{"compound": "amorphous InGaZnO4 (cooled at 270 K/ps)", "system": "O atom (bonded to 2 In, 1 Ga and 1 Zn at 1.94 to 2.19 Å), defect-free, quenched sample 5", "method": "LAK on r²SCAN geometries", "remark": "such values missed their lab check; a learned potential made the glass", "¹⁷O quadrupole coupling constant (C_Q) [MHz]": 0.76}